Ga2AlSbAs2 (space group Imm2)
functional: r2SCANh
computed electronic band gap: 1.3 eV